DFT results

HSE06 gives the NiAgF$_2$(11$\bar{2}$0) surface (R$\bar{3}$m) (7.3 Å slab) (remark: doubtful) a DOS near E$_F$ (about ±0.2 eV) of 0.281 states/eV per atom and a spin polarization near E$_F$ of -87.22 %.
r²SCAN predicts that the (100) surface of SrPtZn (P4/nmm) (8.7 Å film) (remark: doubtful) has a DOS near E$_F$ (about ±0.2 eV) of 0.369 states/eV per atom.